DFT results

## fcc Cu Σ19(331)[11̄0] STGB containing a solute Ag atom, one solute atom per 1.11 nm²
r2SCAN meta-GGA results
remark: this method missed its lab check
minimum segregation energy over all sites, relative to a substitutional site in bulk Cu (negative if bound): -0.34 eV